{"compound": "perovskite praseodymium orthogallate", "system": "at 300 kelvin", "method": "r²SCAN", "frequency below which phonons contribute 50% of κL in 100 nm grains [cm-1]": 76, "frequency below which phonons contribute 90% of κL in 100 nm grains [cm-1]": 360}